First-principles data

## Ir (space group Fm-3m), randomly placed W atoms on Ir sites, 12.0 per 100 lattice sites
LDA on PBEsol geometries results
DOS at E<sub>F</sub>: 0.81 states/(eV atom)

## reaction Hf(MeCp)N* + H* → HfN* + MeCpH* on Hf/N-terminated HfN(100), MeCpH: 1-methylcyclopentadiene
harmonic transition-state theory on r²SCAN+rVV10//rev-vdW-DF2 results
remark: the same calculation in rev-vdW-DF2 missed its lab check on barriers; close to its periodic image, so may depend on the cell's size; the path's real top is probably higher; only an estimate, as no saddle converged
log10 k<sub>fwd</sub> (s⁻¹ per site, unit coverages) at 200 °C: -11.1
log10 k<sub>fwd</sub> (s⁻¹ per site, unit coverages) at 300 °C: -7.0
log10 k<sub>fwd</sub> (s⁻¹ per site, unit coverages) at 400 °C: -4.1
log10 of the reverse rate constant in s⁻¹ at 300 °C, per site at unit coverages: 6.2

## O vacancy near the SiO<sub>2</sub>/Si<sub>0.5</sub>Ge<sub>0.5</sub>(001) interface, with Si<sub>0.5</sub>Ge<sub>0.5</sub> strained to Si, 2.0 Å into the amorphous SiO2 from interface 1, total charge 0, reaction: Si-Si + HF → Si-F + H-Si
RPBE results
remark: one path at one site in one model; an end point may not be fully relaxed; the path dips below its end; the products have a lower arrangement; not checked against measurements
relative energy of the final state (zero: separated neutral site and HF gas molecule): 0.03 eV

## a-In–Ga–Zn–O with cation ratio In:Ga:Zn = 2:1:2, In atom (with a share of the trapped electrons; neighbours O at 2.08, 2.12 and 2.13 Å; nearest metal Ga at 2.65 Å; 2.03 Å from the defect) at an O vacancy holding one H (charge -1; as H on metal; the missing O was bonded to 1 In, 1 Ga and 1 Zn; nearest metals Ga at 1.5 Å, Zn at 1.9 Å, In at 2.0 Å, Zn at 3.4 Å and Zn at 3.7 Å)
HSE06 on r²SCAN geometries results
remark: such values missed their lab check, which had only other elements; a learned potential made the glass; it may ionize in a larger cell; metals trap two of the electrons, and in HSE06 such forms are almost never as stable as charge +1
indium-115 quadrupolar coupling C_Q: -340 MHz
EFG tensor asymmetry: 0.13

## Cl loss from SiHCl<sub>3</sub>* to form SiHCl<sub>2</sub>* and Cl* on the Si-terminated (112) facet of tetragonal-phase MoSi<sub>2</sub> already carrying 16.9 Si adatoms per nm², 1.24 nm² cell
RPBE//rev-vdW-DF2 results
remark: the layer has a lower arrangement that the search missed; the surface itself rearranges; counts from the reactant's rearranged layer; the top may be too high, as its layer is in a higher form than the reactant's
TS energy vs. gas-phase reactant: 0.97 eV
ΔΔE_TS (covered − clean, each vs. gas phase): -0.06 eV

## MFM capacitor at 0 V (ferroelectric: tetragonal P4mm PbTiO<sub>3</sub> (001), both electrodes: Al (001)), 16 cation planes thick, ending in TiO2 below and PbO above, fcc Al strained to fit the film, abrupt single-domain model, at the top electrode
LDA on r²SCAN+rVV10 geometries results
remark: the same calculation in r2SCAN+rVV10 missed its lab check; carriers spilled into the film in r2SCAN+rVV10, so barriers and fields reflect a pinned band edge, not the interface; an electrode reconstructed; sensitive to the k-mesh; includes any change in the interface's bonding
switching-induced shift of the electron injection barrier (P away from minus toward the electrode): -0.03 eV

## TaC/ZnO/TaC stack in short circuit ((0001)-oriented wurtzite film, C-terminated (111) electrodes), 8 cation planes thick, rock-salt TaC strained to fit the film, abrupt single-domain model
HSE06 band edges on the r²SCAN+rVV10 line-up results
remark: this method missed its lab check; carriers spilled into the film in r2SCAN+rVV10, so barriers and fields reflect a pinned band edge, not the interface
Schottky barrier for electrons Φ<sub>Bn</sub> (P away from the contact): -0.81 eV
n-type SBH (polarization into the interface): 1.07 eV
p-type Schottky barrier with polarisation pointing away from the interface: 3.35 eV
hole Schottky barrier height with polarization pointing toward the interface: 1.48 eV

## gas-phase dissociative ionization e⁻ + CoCp(thf) → CoCp + THF⁺ + 2 e⁻, thf: tetrahydrofuran
ωB97M-V//ωB97X-D3(BJ) results
remark: not checked against measurements
thermodynamic threshold energy at 0 K: 10.27 eV

## amorphous GaZnO_x (Ga/Zn = 1/2), O atom (neighbours Ga at 1.83 Å (which has 4 O), Zn at 1.88 Å (4 O), Zn at 1.92 Å (4 O); 3.75 Å from the defect) at an O vacancy (charge +2; the missing O was bonded to 1 Ga and 2 Zn; nearest metals Zn at 2.4 Å, Ga at 2.4 Å, Zn at 3.0 Å, Zn at 3.2 Å and Zn at 3.5 Å)
LAK on r²SCAN geometries results
remark: such values missed their lab check; a learned potential made the glass
¹⁷O NMR quadrupolar coupling parameter C_Q: 4.47 MHz
EFG tensor asymmetry: 0.63

## clean diamond(100)-(2×1) surface with symmetric dimers, etch step XeF2(g) → F (on 1 C) + XeF (on 1 C) (XeF2 breaking its Xe-F bond), 1.01 nm² cell
r²SCAN+rVV10 results
remark: its k-points omit Γ, so the gap may be too wide; r2SCAN+rVV10's magnetism here may be an artefact
computed HOMO–LUMO gap of the thin slab before the step, including surface states: 1.83 eV
computed band gap of the thin slab at the transition state, including surface states: 1.15 eV
computed band gap of the thin slab with adsorbed products, including surface states: 1.90 eV

## zinc selenide, P at the Se position, net spin 0 μB at charge +1 and 1 μB at charge 0
hybrid DFT (HSE06) results
remark: such values missed their lab check
lattice relaxation energy in charge state 0, starting from the relaxed structure of charge state +1: 2.54 eV

## reconstruction of the clean β-phase Si<sub>3</sub>N<sub>4</sub> (0001) face, with 2.7 N removed per nm² and 3 Br put in place of each, reaction N(surface) + 3 HBr(g) → 3 Br(surface) + NH3(g), 1.50 nm² cell
HSE06//r²SCAN+rVV10 results
remark: not checked against measurements; a rebuilt layer, which a real surface needn't reach; its edge-sharing tetrahedra may be unusually reactive
coverage-averaged reaction energy, 0 → this coverage: -4.50 eV
interval-averaged reaction energy (coverage from 2.0/nm² to the current coverage): 2.63 eV

## cubic silicon (space group Fd-3m), Zr on Si's site at the perfect 60° dislocation, Burgers vector 1/2⟨110⟩, line along ⟨110⟩, glide plane (111), core structure: glide set, with a 5/7 ring and its core atoms paired along the line, one defect per 15.4 Å of line
HSE06 on r²SCAN geometries results
remark: not checked against measurements
equilibrium charge state q at the dislocation core for E<sub>F</sub> = E<sub>VBM</sub> + E<sub>g</sub>/2: 0.00 e
most stable charge state in the bulk with the Fermi level at mid-gap: 0.00 e
charge transition level ε(+1/0) at the dislocation core, relative to the bulk VBM: 0.41 eV

## CH2C(C)CH adsorbed on Al-terminated RuAl(100) precovered with 1.9 tmm per nm², 1.07 nm² cell, tmm: trimethylenemethane
optB88-vdW//rev-vdW-DF2 results
remark: the same calculation in rev-vdW-DF2 missed its lab check on clean surfaces
change in E<sub>ads</sub> with respect to the pristine surface (positive = less strongly bound): -0.10 eV

## Al3Sc (space group Pm-3m), Br trapped at a vacancy of Al, Br next to 4 Sc and 8 Al
RPBE on rescaled r²SCAN geometries results
remark: not checked against measurements
binding energy E<sub>b</sub> between the vacancy and the Br interstitial (zero-point vibrations omitted, positive if binding is favourable): 3.43 eV
E<sub>b</sub>(Br–vacancy) for interstitial Br (positive = bound, incl. r²SCAN ZPE): 3.44 eV

## HfSiO4 (space group I41/amd), P on Si's site next to a vacancy of O, charge 0, spin 1/2, about Cs symmetry, nucleus: O with 1 P at 1.61 Å and 2 Hf at 2.25 to 2.31 Å, 2.25 Å from the atom with the most spin
r²SCAN on HSE06 geometries results
remark: this charge is never the stable one; in a test radical the isotropic part was over 25% off the all-electron value
¹⁷O hyperfine coupling (A<sub>xx</sub> + A<sub>yy</sub> + A<sub>zz</sub>)/3: 8.09 MHz
¹⁷O anisotropic HFCC A<sub>aniso</sub> (A∥ = A<sub>iso</sub> + 2A_aniso): 0.74 MHz